zinc-blende Si0.5Ge0.5, B atom occupying a Ge lattice site neighboring the F interstitial, an ordered alloy, charge -1, spin 1/2, about Cs symmetry, nucleus: F with 1 Si at 1.65 Å, part of the defect, 2.24 Å from the atom with the most spin; PBEsol on HSE06 geometries (remark: this charge is never the stable one; probably depends on the cell's size; in a test radical the isotropic part was over 25% off the all-electron value); ¹⁹F isotropic hyperfine interaction A_iso 272 MHz; ¹⁹F axial hyperfine parameter (A∥ − a_iso)/2 17.2 MHz
MgO (Fm-3m), B on Mg's site next to F on O's site, charge +1, spin 1/2, about Cs symmetry, nucleus: F with 5 Mg at 2.00 to 2.20 Å, part of the defect, 2.75 Å from the atom with the most spin; DD-PBE0 on HSE06 geometries; ¹⁹F isotropic hyperfine interaction A_iso 364 MHz; ¹⁹F axial hyperfine parameter (A∥ − a_iso)/2 29.3 MHz; Voronoi spin population of the atom 0.047 electrons
HfZrO4 (Pc), F on O's site next to F on O's site, polar orthorhombic phase, Hf and Zr in alternate (001) planes, charge +1, spin 1/2, on the O site with 1 Hf and 2 Zr at a mean 2.11 Å and the O site with 2 Hf and 1 Zr at a mean 2.11 Å, about C1 symmetry, nucleus: F with 2 Hf at 2.14 to 2.28 Å and 1 Zr at 2.33 Å, part of the defect, 2.33 Å from the atom with the most spin; PBEsol on HSE06 geometries (remark: this charge is never the stable one; in a test radical the isotropic part was over 25% off the all-electron value); ¹⁹F isotropic hyperfine interaction A_iso 8.39 MHz; ¹⁹F axial hyperfine parameter (A∥ − a_iso)/2 2.05 MHz
monoclinic HfO2 (P21/c), Ti on Hf's site next to interstitial F, charge -2, spin 1/2, about C1 symmetry, nucleus: F with 3 Hf at 2.19 to 2.37 Å and 5 O at 2.28 to 2.52 Å, part of the defect, 3.25 Å from the atom with the most spin; DD-PBE0 on HSE06 geometries; ¹⁹F isotropic hyperfine interaction A_iso -0.95 MHz; ¹⁹F axial hyperfine parameter (A∥ − a_iso)/2 3.14 MHz; Voronoi spin population of the atom 0.003 electrons